Relaxed structures from a DFT study of one Ne atom in amorphous HfAl2O5

They can include metastable forms, forms that only their symmetry keeps from distorting, and reference structures, such as a clean host or a free molecule. Many lattices were held, and may come from another functional. Learned potentials proposed many of the starting structures, and made any amorphous part.

A cell of the film with one added Ne (28 Al, 14 Hf, 1 Ne and 70 O atoms), relaxed in r2SCAN+rVV10:
113
Lattice="10.9359 -0.1394 -0.2525 -0.1407 10.7246 0.3074 -0.2555 0.3071 10.7412" pbc="T T T"
Al 6.635 1.023 0.042
O 10.386 3.682 0.231
O 5.904 6.628 0.335
O 8.795 7.705 0.284
O 5.279 9.065 0.27
O 10.186 10.095 0.303
O 2.932 8.688 0.374
Hf 8.269 3.8 0.556
Al 4.298 7.574 0.604
O 8.111 1.747 0.697
Hf 1.021 0.642 0.85
Al 9.077 0.231 0.916
Hf 10.743 8.196 0.875
O 5.248 0.76 1.049
Al 3.962 10.15 0.976
O 1.092 6.77 1.157
Al 3.436 3.331 1.437
O 2.174 4.65 1.435
O 1.945 2.235 1.603
O 7.602 5.37 1.731
O 4.933 4.67 1.759
Al 8.378 6.917 1.791
O 10.498 1.183 1.857
O 1.032 9.559 2.122
Al 5.935 6.18 2.219
Hf 0.336 3.406 2.329
O 9.222 3.495 2.365
O 4.451 7.256 2.364
O 7.03 7.75 2.489
O 9.898 7.102 2.585
Al 1.957 6.009 2.667
O 8.84 10.01 2.704
O 4.244 2.527 2.804
O 3.519 10.207 2.822
Al 4.846 0.822 2.948
O 6.558 0.139 3.296
O 0.514 5.186 3.371
Al 2.059 9.386 3.528
O 2.219 7.619 3.597
Al 5.014 3.919 3.703
Al 8.39 3.276 3.849
O 3.282 5.276 3.786
Al 10.152 5.917 3.919
Hf 7.476 9.118 3.931
Hf 10.24 0.457 3.954
O 6.628 3.074 4.01
O 5.893 5.717 4.07
O 0.218 2.582 4.23
O 8.583 1.631 4.441
Hf 4.099 7.322 4.412
O 8.78 4.858 4.553
O 1.053 10.29 4.644
Al 6.782 1.303 4.668
O 4.939 1.038 4.818
O 8.301 7.348 4.867
O 5.706 8.561 5.014
Al 7.389 5.877 5.091
O 9.06 9.619 5.175
O 4.313 3.571 5.413
Al 3.021 4.745 5.458
O -0.125 6.8 5.624
O 2.317 1.676 5.806
Al 9.723 8.073 5.85
O 3.203 8.84 5.777
Al 0.846 2.624 5.896
O 1.393 4.433 6.008
O 3.49 6.29 6.108
O -0.089 0.992 6.179
Al 4.008 1.913 6.161
O 6.897 0.472 6.28
Hf 1.794 10.375 6.649
Ne 6.824 3.196 6.837
O 7.09 5.738 6.809
Hf 5.165 9.661 6.752
Al 0.559 5.758 6.91
O 3.99 0.264 7
O 0.202 9.061 6.964
Al 3.016 7.569 7.332
O 10.07 5.135 7.578
O 9.217 7.595 7.561
Al 10.593 1.02 7.74
O 0.58 2.787 7.7
O 4.795 7.741 7.672
O 3.793 2.68 7.918
Al 5.824 6.347 7.94
O 9.054 2.086 8.096
Al 8.449 6.052 8.091
O 1.669 6.539 8.069
Hf 7.636 0.607 8.152
Al 10.24 8.855 8.224
O 2.57 9.008 8.243
O 1.317 0.346 8.273
O 6.424 9.578 8.43
O 9.318 10.335 8.369
O 5.026 5.041 8.777
Hf 10.161 3.599 8.946
O 7.109 6.993 8.96
O 6.117 1.778 9.071
Hf 2.159 2.458 9.124
Al 5.042 3.255 9.137
O 8.428 4.735 9.356
O 1.265 4.306 9.546
Al 1.903 9.729 9.662
O 0.212 1.92 9.911
O 0.33 8.653 9.881
Hf 1.541 6.131 10.225
Hf 6.715 8.601 10.167
O 2.555 0.644 10.4
O 3.622 3.401 10.411
O 3.42 6.421 10.439
O 6.107 3.845 10.615
Al 4.925 5.27 10.649
O 7.353 10.634 10.657

A cell of the film with one added Ne (28 Al, 14 Hf, 1 Ne and 70 O atoms), relaxed in r2SCAN+rVV10:
113
Lattice="10.9359 -0.1394 -0.2525 -0.1407 10.7246 0.3074 -0.2555 0.3071 10.7412" pbc="T T T"
Al 6.694 0.932 -0.029
O 10.36 3.614 0.225
O 5.202 9.008 0.211
O 7.521 10.18 0.209
O 8.739 7.688 0.293
O 2.881 8.609 0.277
O 5.91 6.619 0.363
O 10.057 10.062 0.383
O 8.11 1.755 0.639
Hf 8.255 3.815 0.591
Al 4.267 7.519 0.585
Hf 0.932 0.595 0.809
Hf 10.69 8.156 0.775
Al 3.892 10.083 0.841
O 5.203 0.728 0.859
Al 8.972 0.211 0.996
O 1.017 6.703 1.061
Al 3.378 3.289 1.432
O 2.133 4.606 1.434
O 1.902 2.182 1.549
O 4.921 4.639 1.817
O 7.616 5.417 1.793
O 10.479 1.139 1.879
Al 8.324 7.013 1.854
O 0.981 9.51 2.044
Hf 0.313 3.369 2.318
Al 5.935 6.225 2.26
O 4.402 7.229 2.347
O 9.206 3.433 2.382
Al 4.792 0.827 2.588
Al 1.875 5.997 2.623
O 9.888 7.169 2.589
O 6.997 7.822 2.618
O 3.457 10.21 2.668
O 4.192 2.461 2.822
O 8.541 10.276 2.901
O 0.436 5.178 3.314
Al 2.026 9.374 3.422
O 6.131 0.307 3.538
O 2.143 7.612 3.516
Al 5.046 3.911 3.636
O 3.174 5.269 3.76
Hf 10.232 0.483 3.948
O 6.618 3.049 3.89
Al 8.365 3.288 3.863
Al 10.113 5.932 3.89
O 5.859 5.683 4.081
O 0.283 2.574 4.223
Hf 7.417 9.191 4.186
Hf 3.988 7.221 4.392
O 8.756 4.872 4.537
O 8.596 1.68 4.575
O 1.136 10.358 4.569
Al 6.809 1.378 4.792
O 8.305 7.348 4.905
O 5.605 8.374 4.979
Al 7.363 5.87 5.104
O 9.259 9.536 5.11
O 4.296 3.546 5.31
Al 2.976 4.686 5.413
O -0.083 6.747 5.597
Al 9.85 8.024 5.829
O 3.147 8.675 5.764
Al 0.869 2.63 5.911
O 2.414 1.808 5.977
O 1.367 4.422 6.028
O -0.021 0.976 6.135
O 3.449 6.197 6.129
O 6.899 10.477 6.073
O 4.155 0.262 6.204
O 6.154 1.955 6.39
Al 4.226 2.062 6.35
Hf 1.849 10.456 6.544
Hf 5.133 9.402 6.713
O 7.109 5.658 6.832
Al 0.55 5.738 6.933
Ne 7.273 8.303 6.899
O 0.304 9.056 6.951
Al 2.985 7.544 7.316
Hf 7.389 0.824 7.638
O 10.07 5.087 7.592
O 9.368 7.522 7.559
Al 10.519 1.003 7.685
O 0.506 2.773 7.696
O 4.774 7.597 7.725
O 8.966 2.098 7.962
O 3.836 2.569 8.038
Al 5.851 6.238 7.99
Al 8.482 6.038 8.103
O 1.642 6.574 8.108
Al 10.217 8.934 8.15
O 1.331 0.366 8.194
O 2.776 9.155 8.158
O 9.2 10.357 8.212
O 6.226 9.842 8.491
O 5.033 4.973 8.835
Hf 10.08 3.536 8.931
O 7.13 7.03 8.935
O 6.173 1.779 9.065
Hf 2.097 2.392 9.095
Al 5.059 3.209 9.233
O 8.405 4.741 9.382
O 1.221 4.222 9.535
Al 1.887 9.719 9.569
O 0.295 8.792 9.821
O 0.113 1.826 9.854
Hf 6.677 8.678 10.135
Hf 1.548 6.023 10.219
O 2.485 0.595 10.345
O 3.589 3.35 10.441
O 3.421 6.34 10.464
O 6.093 3.836 10.695
Al 4.937 5.254 10.707

A cell of the film with one added Ne (28 Al, 14 Hf, 1 Ne and 70 O atoms), relaxed in r2SCAN+rVV10:
113
Lattice="10.9359 -0.1394 -0.2525 -0.1407 10.7246 0.3074 -0.2555 0.3071 10.7412" pbc="T T T"
Al 6.693 0.968 -0.036
O 10.357 3.625 0.222
O 5.199 9.052 0.197
O 7.533 10.224 0.188
O 8.74 7.724 0.29
O 2.875 8.647 0.27
O 5.908 6.657 0.354
O 10.063 10.108 0.38
O 8.105 1.801 0.632
Hf 8.265 3.861 0.585
Al 4.266 7.56 0.575
Hf 0.94 0.639 0.805
Hf 10.689 8.198 0.779
Al 3.892 10.123 0.837
O 5.21 0.763 0.868
Al 8.974 0.262 0.989
O 1.01 6.744 1.059
Al 3.391 3.34 1.426
O 2.138 4.652 1.429
O 1.913 2.229 1.537
O 4.921 4.663 1.795
O 7.611 5.448 1.779
Al 8.319 7.045 1.848
O 10.487 1.187 1.872
O 0.98 9.551 2.047
Al 5.929 6.254 2.243
Hf 0.321 3.412 2.312
O 4.395 7.258 2.336
O 9.211 3.483 2.387
Al 4.784 0.859 2.594
Al 1.883 6.031 2.621
O 9.878 7.209 2.591
O 6.993 7.844 2.618
O 3.455 10.241 2.663
O 4.192 2.497 2.821
O 8.518 10.347 2.894
O 0.441 5.221 3.312
Al 2.029 9.402 3.426
O 2.144 7.637 3.511
O 6.098 0.313 3.568
Al 5.048 3.938 3.639
O 3.184 5.289 3.768
Hf 10.249 0.537 3.934
O 6.618 3.067 3.889
Al 8.358 3.348 3.865
Al 10.119 5.975 3.884
O 5.851 5.709 4.058
O 0.304 2.623 4.215
Hf 7.437 9.228 4.201
Hf 3.994 7.242 4.39
O 8.724 4.953 4.523
O 8.606 1.734 4.583
O 1.147 10.402 4.566
Al 6.834 1.385 4.766
O 8.292 7.444 4.929
O 5.643 8.34 5.009
Al 7.337 5.983 5.079
O 9.316 9.586 5.054
O 4.323 3.564 5.326
Al 3.003 4.709 5.429
O -0.103 6.799 5.597
O 3.148 8.692 5.739
Al 9.83 8.086 5.829
Al 0.886 2.671 5.904
O 2.425 1.836 5.962
O 1.379 4.469 6.017
O -0.017 1.031 6.134
O 3.485 6.223 6.14
O 6.987 10.389 6.064
O 4.134 0.243 6.221
Al 4.227 2.049 6.34
O 6.136 1.833 6.351
Hf 1.845 10.483 6.545
Hf 5.184 9.416 6.697
O 7.081 5.856 6.796
Al 0.545 5.779 6.915
O 0.291 9.095 6.957
Al 2.972 7.592 7.298
O 9.265 7.654 7.53
Hf 7.434 0.802 7.642
Ne 7.06 3.666 7.573
O 10.047 5.171 7.573
Al 10.54 1.069 7.692
O 0.522 2.837 7.69
O 4.744 7.678 7.744
O 8.99 2.141 7.985
O 3.842 2.6 8.023
Al 5.822 6.329 7.974
Al 8.457 6.157 8.088
O 1.635 6.612 8.088
Al 10.201 8.992 8.147
O 1.333 0.419 8.194
O 2.723 9.179 8.151
O 9.213 10.428 8.218
O 6.286 9.825 8.455
O 5.035 5.026 8.811
Hf 10.088 3.61 8.922
O 7.102 7.117 8.912
O 6.159 1.772 9.052
Hf 2.105 2.446 9.099
Al 5.066 3.242 9.214
O 8.452 4.879 9.41
O 1.22 4.285 9.533
Al 1.874 9.76 9.566
O 0.279 8.826 9.817
O 0.133 1.883 9.851
Hf 6.683 8.713 10.141
Hf 1.548 6.09 10.205
O 2.49 0.637 10.342
O 3.599 3.397 10.428
O 3.422 6.383 10.45
O 6.111 3.88 10.652
Al 4.939 5.292 10.681

A cell of the film with one added Ne (28 Al, 14 Hf, 1 Ne and 70 O atoms), relaxed in r2SCAN+rVV10:
113
Lattice="10.6188 0.1594 -0.0036 0.1585 11.3097 0.2299 -0.0048 0.2298 10.8991" pbc="T T T"
Ne 6.901 3.777 0.108
O 4.127 7.601 0.528
Al 8.98 1.435 0.608
O 8.265 5.863 0.617
O 5.16 1.718 0.676
O 2.595 3.313 0.678
Al 2.275 7.643 0.847
O 6.871 8.388 0.802
O 1.632 6.002 0.907
O 0.824 8.769 0.906
O 4.849 4.976 1.042
Al 7.952 9.861 1.03
O 1.751 0.11 1.147
Al 4.293 3.21 1.16
Hf 5.111 9.132 1.512
Al 0.375 10.277 1.714
O 6.48 10.67 1.765
O 10.246 1.662 1.873
Al 6.176 1.057 2.009
O 7.778 1.746 1.959
O 10.569 4.495 2.144
O 9.288 9.923 2.24
Hf 1.313 2.827 2.357
Hf 8.802 5.443 2.38
O 2.532 7.513 2.627
O 4.979 3.365 2.83
Al 5.263 5.089 2.798
O 2.953 1.667 2.945
O 9.864 7.047 2.945
O 3.999 10.356 2.889
O 6.871 5.747 3.023
Hf 1.184 5.88 3.094
Al 2.523 11.269 3.127
O 2.331 4.288 3.216
O 5.146 8.285 3.45
O 1.06 10.2 3.359
Hf 9.126 1.924 3.621
Al 9.318 8.671 3.56
O 5.531 1.02 3.658
O 8.536 3.845 3.779
Al 4.25 2.254 3.979
O 7.695 8.434 4.045
O 0.549 2.112 4.121
Al 3.461 7.307 4.109
O 4.635 5.97 4.173
O 8.139 0.361 4.406
Al 4.589 9.726 4.419
Hf 6.51 7.047 4.599
O 2.001 6.59 4.813
Al 6.497 0.371 4.961
O 10.209 8.926 5.041
O 0.149 5.013 5.072
O 2.427 11.265 5.062
Al 0.992 9.958 5.159
O 3.484 8.691 5.25
Al 1.113 1.177 5.492
O 4.379 2.588 5.642
O 5.768 10.23 5.606
O 9.139 2.299 5.748
Hf 9.101 4.327 5.708
O 7.833 5.964 5.763
O 10.626 11.425 5.965
Al 8.771 0.569 6.289
Al 1.331 5.859 6.256
O 6.774 1.23 6.445
O 5.888 7.501 6.534
O 1.356 9.091 6.722
O 8.324 10.127 6.818
Al 2.988 8.496 6.932
O 1.633 1.9 6.979
O 7.355 3.895 7.076
Hf 9.922 8.743 7.079
Hf 5.585 2.715 7.18
O 2.124 4.47 7.215
O 2.809 6.812 7.222
O 10.583 6.742 7.255
Hf 6.5 9.336 7.4
O 10.051 3.949 7.614
O 5.06 4.765 7.633
Hf 6.824 5.934 7.643
Al 3.452 5.396 7.936
O 4.167 9.286 8.016
O 9.008 0.946 8.122
Al 1.086 3.365 8.145
O 7.944 7.954 8.057
Al 2.625 1.191 8.224
O 4.345 1.421 8.384
Hf 8.5 2.854 8.561
O 10.387 9.836 8.726
Al 10.132 5.828 8.762
O 8.378 5.52 8.878
O 6.59 2.306 9.024
O 6.591 10.474 9.01
O 1.65 2.172 9.412
O 2.311 11.074 9.357
O 0.809 4.68 9.469
O 6.068 6.748 9.536
Al 3.362 9.648 9.554
Al 9.239 10.959 9.608
O 3.441 5.517 9.715
O 10.076 7.279 9.797
Hf 5.727 0.662 9.852
O 2.137 8.406 9.915
Al 0.286 8.638 10.118
Hf 7.992 7.488 10.193
O 9.185 2.916 10.337
Al 1.323 0.732 10.403
O 7.829 0.41 10.642
Al 4.732 6.375 10.608
O 8.931 9.388 10.571
Al 2.01 4.982 10.678
O 4.479 10.435 10.737
O 10.428 11.625 10.914

A cell of the film with one added Ne (28 Al, 14 Hf, 1 Ne and 70 O atoms), relaxed in r2SCAN+rVV10:
113
Lattice="10.6188 0.1594 -0.0036 0.1585 11.3097 0.2299 -0.0048 0.2298 10.8991" pbc="T T T"
Al 8.992 1.432 0.631
O 8.132 5.754 0.608
O 4.138 7.547 0.579
O 5.181 1.741 0.695
O 2.614 3.304 0.693
O 6.885 8.344 0.839
O 1.629 6.012 0.93
Al 2.28 7.646 0.867
O 0.814 8.761 0.922
O 4.944 4.922 1.042
Al 7.958 9.83 0.998
O 1.765 0.107 1.152
Al 4.31 3.204 1.182
Hf 5.1 9.097 1.515
O 6.435 10.694 1.551
Al 0.36 10.281 1.712
O 10.242 1.606 1.922
Al 6.214 1.023 1.974
O 7.792 1.735 1.977
O 10.547 4.481 2.122
O 9.258 9.919 2.248
Hf 1.287 2.821 2.358
Hf 8.772 5.391 2.352
O 2.517 7.539 2.646
Al 5.282 5.079 2.814
O 4.943 3.362 2.896
O 9.812 7.021 2.914
O 3.968 10.307 2.882
O 2.916 1.656 2.976
O 2.294 4.323 3.143
O 6.884 5.72 3.08
Hf 1.157 5.9 3.098
Al 2.51 11.243 3.128
O 1.042 10.188 3.35
O 5.484 0.849 3.531
O 5.221 8.333 3.466
Al 9.309 8.649 3.557
Hf 9.111 1.897 3.687
O 8.548 3.823 3.813
Al 4.295 2.111 3.928
O 4.634 6.019 4.137
Al 3.45 7.343 4.117
O 7.71 8.445 4.118
O 0.537 2.177 4.151
Al 4.663 9.78 4.427
O 7.92 0.538 4.533
Hf 6.516 7.053 4.619
O 2.007 6.592 4.826
O 10.22 8.897 5.031
O 0.153 5.033 5.108
Al 0.965 9.97 5.142
O 2.381 11.281 5.062
Al 6.243 0.681 5.158
O 3.529 8.726 5.24
Ne 3.403 4.044 5.284
Al 1.069 1.192 5.5
O 4.857 2.049 5.575
Hf 9.113 4.333 5.742
O 5.722 10.364 5.706
O 9.174 2.324 5.833
O 7.819 5.943 5.796
O 10.55 11.449 5.875
Al 8.699 0.575 6.324
Al 1.326 5.895 6.288
O 5.893 7.523 6.543
O 6.908 1.192 6.736
O 1.357 9.117 6.703
Al 2.997 8.526 6.907
O 8.358 10.109 6.858
O 1.685 1.918 6.963
Hf 9.921 8.739 7.08
O 7.36 3.889 7.156
O 2.824 6.838 7.224
Hf 5.647 2.692 7.349
O 2.091 4.514 7.295
O 10.589 6.752 7.307
Hf 6.508 9.367 7.403
O 5.021 4.731 7.603
O 10.046 3.98 7.68
Hf 6.822 5.946 7.662
Al 3.443 5.428 7.978
O 4.156 9.296 8.016
O 7.941 7.945 8.073
O 9.121 0.924 8.162
Al 2.634 1.184 8.235
Al 1.082 3.375 8.199
O 4.349 1.422 8.46
Hf 8.523 2.798 8.588
O 10.423 9.781 8.746
Al 10.128 5.797 8.797
O 8.366 5.555 8.899
O 6.598 2.319 9.143
O 6.58 10.429 9.065
O 2.296 11.062 9.344
O 1.643 2.154 9.418
O 0.804 4.662 9.535
O 6.048 6.738 9.527
Al 3.343 9.639 9.543
Al 9.297 10.93 9.623
O 3.448 5.516 9.752
Hf 5.752 0.596 9.946
O 10.074 7.221 9.878
O 2.148 8.383 9.945
Al 0.289 8.588 10.143
Hf 7.991 7.439 10.204
Al 1.34 0.711 10.41
O 9.176 2.931 10.375
O 7.887 0.406 10.627
Al 4.761 6.344 10.638
O 8.937 9.357 10.565
Al 2.015 4.98 10.72
O 4.441 10.396 10.743
O 10.454 11.604 10.935

A cell of the film with one added Ne (28 Al, 14 Hf, 1 Ne and 70 O atoms), relaxed in r2SCAN+rVV10:
113
Lattice="10.6188 0.1594 -0.0036 0.1585 11.3097 0.2299 -0.0048 0.2298 10.8991" pbc="T T T"
O 4.125 7.583 0.541
Al 8.953 1.438 0.601
O 8.163 5.78 0.564
O 5.17 1.676 0.686
O 2.598 3.345 0.675
Al 2.266 7.652 0.836
O 6.87 8.367 0.783
O 1.606 6.017 0.903
O 0.815 8.783 0.89
O 4.918 4.93 0.977
Al 7.953 9.84 1.02
O 1.746 0.117 1.119
Al 4.303 3.181 1.156
Hf 5.112 9.123 1.502
Al 0.365 10.29 1.698
O 6.498 10.629 1.796
O 10.236 1.655 1.852
Al 6.181 1.02 2.007
O 7.767 1.738 1.96
O 10.558 4.488 2.105
O 9.287 9.915 2.226
Hf 1.308 2.834 2.329
Hf 8.777 5.409 2.318
O 2.506 7.527 2.616
O 4.968 3.372 2.823
Al 5.273 5.089 2.754
O 2.957 1.674 2.912
O 9.821 7.027 2.899
O 3.994 10.358 2.864
O 6.872 5.751 3.008
Hf 1.158 5.885 3.076
Al 2.522 11.278 3.1
O 2.302 4.295 3.205
O 1.056 10.22 3.34
O 5.14 8.29 3.437
Al 9.308 8.656 3.538
Hf 9.124 1.919 3.603
O 5.526 1.012 3.655
O 8.534 3.844 3.756
Al 4.247 2.25 3.963
O 7.689 8.439 4.045
O 0.548 2.111 4.095
O 4.624 5.973 4.12
Al 3.446 7.307 4.087
O 8.145 0.352 4.388
Al 4.58 9.733 4.399
Hf 6.502 7.046 4.575
O 1.987 6.59 4.79
Al 6.506 0.349 4.941
O 10.217 8.916 5.01
O 2.431 11.274 5.041
O 0.136 5.02 5.065
Al 0.991 9.962 5.134
O 3.466 8.7 5.222
Al 1.11 1.181 5.468
O 4.36 2.595 5.624
O 5.764 10.219 5.591
O 9.138 2.298 5.723
Hf 9.091 4.324 5.688
O 7.82 5.958 5.744
O 10.626 11.427 5.95
Al 1.324 5.867 6.239
Al 8.775 0.577 6.282
O 6.773 1.226 6.416
O 5.878 7.5 6.51
O 1.348 9.106 6.706
O 8.322 10.131 6.799
Al 2.981 8.513 6.905
O 1.63 1.903 6.956
Hf 5.584 2.697 7.14
O 7.341 3.885 7.055
Hf 9.919 8.748 7.052
O 2.12 4.485 7.213
O 2.795 6.83 7.178
O 10.581 6.751 7.251
Hf 6.5 9.325 7.382
O 10.046 3.942 7.602
O 5.044 4.78 7.594
Hf 6.809 5.931 7.614
Al 3.444 5.434 7.915
O 7.945 7.948 8.036
O 4.164 9.284 7.998
O 8.995 0.967 8.12
Al 1.088 3.362 8.127
Al 2.626 1.163 8.182
O 4.359 1.322 8.298
Hf 8.477 2.885 8.572
Al 10.125 5.819 8.747
O 10.37 9.826 8.711
O 8.37 5.506 8.844
O 6.574 2.299 9.005
O 6.62 10.453 8.999
O 2.298 11.062 9.333
O 1.678 2.166 9.387
O 0.797 4.664 9.465
O 6.055 6.76 9.496
Al 3.353 9.643 9.536
Al 9.221 10.956 9.591
Ne 4.398 3.41 9.705
O 3.389 5.627 9.692
Hf 5.729 0.636 9.818
O 10.064 7.255 9.811
O 2.128 8.407 9.909
Al 0.264 8.631 10.111
Hf 7.979 7.463 10.175
Al 1.317 0.728 10.374
O 9.093 2.962 10.371
O 7.811 0.397 10.639
Al 4.736 6.379 10.589
O 8.929 9.376 10.559
Al 1.996 5.011 10.666
O 4.484 10.42 10.717
O 10.412 11.642 10.886
